Simulation summary

## triclinic C18H10N4O4Zn in P-1, triclinic
r2SCAN+rVV10 results
principal EFG component Vzz at the Zn site: 3.46 ×10²¹ V/m²
η of the EFG at Zn: 0.22
magnitude of CQ(Zn): 10.2 MHz
highest Zn NQR frequency: 3.04 MHz

## Pd3Ge2 in Cmcm
r²SCAN results
intraband plasma frequency: 5.31 eV
vF,rms: 7.68 ×10⁵ m/s
ρ0λ product: 13.9 ×10⁻¹⁶ Ω m²
smallest principal plasma frequency: 4.46 eV
maximum plasma frequency: 6.70 eV
ρλ along the most favorable axis: 9.03 ×10⁻¹⁶ Ω m²

## triclinic C12H8AgAsF6N4S in P-1, triclinic
r2SCAN+rVV10 results
formation energy relative to the convex hull: 248 meV atom⁻¹
crystal binding energy relative to isolated atoms: 4.88 eV/atom
theoretical density: 2.48 g/cm3

## MnPtAsO6 in C2/c
r2SCAN+U results
number of 3d electrons per manganese atom in filled states: 4.9
occupied Mn 3d band centre relative to EF: -3.98 eV
number of 5d electrons per platinum atom in filled states: 7.6
occupied Pt 5d band centre relative to EF: -4.11 eV
number of 4s electrons per arsenic atom in filled states: 0.7
occupied As 4s band centre relative to EF: -10.14 eV